Simulation summary

α-cristobalite SiO2(101) slab bearing 4.9 single silanols (≡Si-OH) per square nanometer of surface, band of the bend of CH bonded to two C and Ru (mixed with the C-C stretch of CH bonded to two C and Ru; the 3rd highest in wavenumber of 5 such; 2 modes per cell) at the reacting site before the step O-Ru(C5H5)* + H2O → O-Ru(OH)* + CpH (earlier: RuCp2 binds at O-H and loses Cp as CpH), simulation cell of 1.6 nm²; r2SCAN+rVV10 (remark: not checked against measurements); out-of-plane IR intensity per cell 2.8 km/mol